Calculated properties

Ti-terminated C49 TiSi2(010) / 4 atomic planes of hcp Ru(0001) / Ti-terminated C49 TiSi2(010) junction, lowest layer named first, shared in-plane supercell holding 6:12:6 surface cells, peak strain 2.4%, angle between close-packed rows across the lower interface 13°, across the upper 13°; PBEsol + Landauer transport (remark: the same calculation in r2SCAN missed its lab check on sharp joins of pure metals; an idealized interface); specific resistance (resistance × area) 10.7 fΩ m²; mean electron reflectivity 71.0 %; Landauer conductance per unit area 0.06621 ×10¹⁵ S/m²
hydroxylated β-Ga₂O₃(010) (initially 5.8 terminal and 5.8 bridging OH/nm²) with 11.6 OH/nm² replaced by F, lateral cell area of 1.37 nm²; r²SCAN+rVV10 (remark: a rebuilt layer, which a real surface needn't reach); valence band maximum of the slab's upper half relative to vacuum -9.56 eV; CBM of the slab's upper half vs. vacuum -6.11 eV
clean germanium (001) 2×1 surface under an equibiaxial in-plane strain of −3.0%, reaction BH3(g) → BH2* + H* (dissociative adsorption) at the two atoms of one dimer (bare Ge and bare Ge), 2.41 nm² slab cell; RPBE//r²SCAN+rVV10 (remark: r2SCAN+rVV10 missed its lab check on barriers; other bonds change too); reverse activation barrier Ea(rev) 0.15 eV
the gas-phase dissociation PhPO3H2 → Ph + PO(OH)2, parent molecule: phenylphosphonic acid; ωB97M-V//ωB97X-D3(BJ) (remark: not checked against measurements); dissociation energy at 0 K 4.40 eV